When intermetallic Ca4MgZn (No. 216) is calculated with r2SCAN, the distance between the nearest calcium and zinc atoms is 3.07 Å, the shortest Mg–Mg distance is 3.21 Å and the distance between the nearest calcium and magnesium atoms is 3.61 Å. When Na4ZnPd3O8 (sodium zinc palladium oxide) (No. 12) is calculated with r2SCAN, the distance between the nearest palladium and oxygen atoms is 2.02 Å, the distance between the nearest zinc and oxygen atoms is 2.06 Å and the distance between the nearest sodium and oxygen atoms is 2.19 Å. We ran r2SCAN on intermetallic SrZnSn2 (No. 11) and found that its distance between the nearest zinc and tin atoms is 2.63 Å and its distance between the nearest strontium and tin atoms is 3.38 Å. We ran r2SCAN on C2 Eu1 N2 O2 (No. 161) and found that its distance between the nearest carbon and oxygen atoms is 1.29 Å, its distance between the nearest carbon and nitrogen atoms is 1.34 Å and its distance between the nearest europium and oxygen atoms is 2.49 Å. When PbCH5SBr3 (No. 6) is calculated with r2SCAN, the distance between the nearest carbon and hydrogen atoms is 1.09 Å, the distance between the nearest hydrogen and sulfur atoms is 1.37 Å, the distance between the nearest hydrogen and bromine atoms is 2.44 Å and the distance between the nearest lead and bromine atoms is 2.90 Å. We ran r2SCAN+rVV10 on C12H15ClN2O5 (P-1) and found that its distance between the nearest carbon and chlorine atoms is 1.73 Å. We ran r2SCAN on La2Co2Te (lanthanum cobalt telluride) (No. 194) and found that its shortest Co–Co distance is 2.40 Å, its distance between the nearest lanthanum and cobalt atoms is 3.08 Å and its distance between the nearest lanthanum and tellurium atoms is 3.32 Å. When Na2PbMgO4 (P2/m) is calculated with r2SCAN, the distance between the nearest magnesium and oxygen atoms is 2.13 Å, the distance between the nearest lead and oxygen atoms is 2.13 Å and the distance between the nearest sodium and oxygen atoms is 2.39 Å.